DFT results

Ba2Ta2O7 (barium tantalum oxide) (Imma), biaxial ε∥ = +0.75%, (010) plane / r²SCAN / lattice constant a: 7.710 Å / lattice constant b: 10.63 Å / lattice constant c: 8.042 Å / density: 7.542 g/cm³ / mean distance to the nearest neighbour: 2.088 Å / shortest distance from Ta to its first shell of neighbours: 1.941 Å
As (Cmce) / PBE+D3(BJ) / density of states within about 0.4 eV of the Fermi level: 0.118 states/eV per atom
GeSi7 (P3m1) / WC / volume: 21 Å³/atom
cubic tungstic oxide / LDA (VWN) / theoretical band gap: 0.5 eV; vs experiment: WO3 (P21/c): band gap 2.7 eV (n-type)